Computed values

| compound | symmetry | theory | calculated minimum direct band gap [eV] |
|---|---|---|---|
| LaBi2Te4I | R3m | HSE06 | 1.44 |